* gaseous [V(SH)4]2: PBE0-D3(BJ) (remark: a ground state's spin is unsure) r_min(V–S), centre to ligand 2.230 angstrom, max. V-S bond length (central atom to ligand) 2.629 angstrom, partial charge on the central V from IAO population analysis 0.95 e, Bader partial charge on the V centre 1.64 e, separation of the two central atoms 3.091 angstrom